Simulation summary

rutile ruthenium dioxide (100) on cubic zinc selenide (110) / r²SCAN+rVV10 / shortest distance across the interface: 1.82 angstrom / dipole-induced potential shift at the interface: 1.16 eV
hexagonal lanthanum(0001) on rhombohedral magnesium titanate (0001) / r²SCAN+rVV10 / shortest distance across the interface: 2.36 angstrom / dipole-induced potential shift at the interface: 1.20 eV
L10 platinum manganese (110) on orthorhombic Ba2ZnBi2(011) / r²SCAN+rVV10 / shortest distance across the interface: 2.53 angstrom / dipole-induced potential shift at the interface: 1.28 eV
cubic LaMg(100) on tetragonal silver aluminum selenide (101) / r²SCAN+rVV10 / shortest distance across the interface: 2.62 angstrom / dipole-induced potential shift at the interface: -1.81 eV
C2/m CuAl(11-2) on Fm-3m HfO2(110) / r²SCAN+rVV10 / shortest distance across the interface: 1.82 angstrom / dipole-induced potential shift at the interface: 2.23 eV
hexagonal niobium diselenide (0001) on monoclinic bismuth oxide (010) / r²SCAN+rVV10 / shortest distance across the interface: 3.00 angstrom / dipole-induced potential shift at the interface: 0.627 eV
α-CdP2(100) on trigonal germanium dioxide (10-10) / r²SCAN+rVV10 / shortest distance across the interface: 1.59 angstrom
Pbcn Mo2C(111) on Pnnm OsSb2(010) / r²SCAN+rVV10 / shortest distance across the interface: 2.61 angstrom / dipole-induced potential shift at the interface: -0.504 eV
cubic yttrium nitride (100) on silica(001) (I-42d) / r²SCAN+rVV10 / shortest distance across the interface: 1.76 angstrom / dipole-induced potential shift at the interface: -4.01 eV
hexagonal dihafnium sulfide (0001) on corundum-type Mg4Nb2O9(0001) / r²SCAN+rVV10 / shortest distance across the interface: 2.12 angstrom / dipole-induced potential shift at the interface: 2.47 eV
Pm-3m NiAl(110) on Pnma SnSe(100) / r²SCAN+rVV10 / shortest distance across the interface: 2.55 angstrom / dipole-induced potential shift at the interface: 0.641 eV
cubic cobalt monosilicide (100) on sillenite bismuth silicon oxide (100) / r²SCAN+rVV10 / shortest distance across the interface: 1.67 angstrom / dipole-induced potential shift at the interface: 0.495 eV
Pmna PdP2O6(010) on F-43m InP(100) / r²SCAN+rVV10 / shortest distance across the interface: 2.18 angstrom
fcc nickel(111) on rhombohedral KTbS2(0001) / r²SCAN+rVV10 / shortest distance across the interface: 3.24 angstrom / dipole-induced potential shift at the interface: 3.05 eV
P63/mmc Hf(10-11) on P63/mmc InGaO3(10-10) / r²SCAN+rVV10 / shortest distance across the interface: 1.90 angstrom / dipole-induced potential shift at the interface: -0.367 eV
Fm-3m YSb(100) on P-62m NaO(10-10) / r²SCAN+rVV10 / shortest distance across the interface: 2.12 angstrom / dipole-induced potential shift at the interface: 2.24 eV
marcasite-type copper diselenide (010) on tetragonal RbAgO(101) / r²SCAN+rVV10 / shortest distance across the interface: 2.79 angstrom / dipole-induced potential shift at the interface: 2.48 eV
fcc copper(111) on monoclinic PrCuS2(001) / r²SCAN+rVV10 / shortest distance across the interface: 2.21 angstrom / dipole-induced potential shift at the interface: 0.383 eV
Fm-3m Au(111) on I-42d CuAlS2(101) / r²SCAN+rVV10 / shortest distance across the interface: 2.43 angstrom / dipole-induced potential shift at the interface: 0.191 eV
P4/mmm TiAl(110) on F-43m ZnSe(100) / r²SCAN+rVV10 / shortest distance across the interface: 2.64 angstrom / dipole-induced potential shift at the interface: -0.252 eV
orthorhombic platinum silicide (011) on trigonal boron oxide (01-11) / r²SCAN+rVV10 / shortest distance across the interface: 1.67 angstrom / dipole-induced potential shift at the interface: 0.936 eV
Ccce AuSn4(010) on Pnma BiF3(010) / r²SCAN+rVV10 / shortest distance across the interface: 2.72 angstrom / dipole-induced potential shift at the interface: -0.448 eV
cubic lanthanum monosulfide (100) on cubic lutetium oxide (110) / r²SCAN+rVV10 / shortest distance across the interface: 2.47 angstrom / dipole-induced potential shift at the interface: 0.630 eV
C40 niobium digermanide (0001) on hexagonal tungsten diselenide (0001) / r²SCAN+rVV10 / shortest distance across the interface: 2.97 angstrom / dipole-induced potential shift at the interface: 0.333 eV